DFT results

r2SCAN predicts that In_Cd–Cl_Te in zinc-blende CdTe (F4̄3m) (charge 0, atom: Cd with 1 Cl at 2.75 Å and 3 Te at 2.80 to 2.82 Å, 2.8 Å from the defect) has a Bader charge of Cd (ground state) of 0.69 e and a change in the Bader charge of Cd (from the perfect crystal) of 0.09 e.